Calculated properties

* ClO11Ti6 (Cm, monoclinic), pair in the far arrangement: DFT (PBEsol) (remark: doubtful: the reference from which the result counts may be unsound) pair interaction energy (negative = attractive) 1.409 eV
* AuCa3Ga6Mg3Pd5 (P31m, trigonal), middle pair: MACE-MPA-0 (machine-learned potential) pair interaction energy (negative = attractive) 0.029 eV